When In2GaNSb2 [P-4m2, No. 115] is calculated with r²SCAN, the calculated band-gap energy is 0.00 eV.
We ran HSE03 on Cu2IrHg [P4/mmm, No. 123] (same cell size and shape as Cu2IrZn) and found that its calculated band-gap energy is 0.00 eV.
When ZrMoSe3Te [P3m1, No. 156] ((0001)-plane biaxial strain: -1%) is calculated with PBEsol+DMFT, the calculated band-gap energy is 0.00 eV.
We ran N12-SX on Ca3Mg3In2 [P-62m, No. 189] and found that its calculated band-gap energy is 0.00 eV.